crystal, system, functional, average distance between the defect Si and its 3 neighbouring As atoms in a supercell of 64 lattice sites sampled at a single k-point [Å], net μ_spin [μ_B]
gallium arsenide (GaAs), "Si(Ga)–V(As), q = 0, point group Cs", r2SCAN, 2.459, 0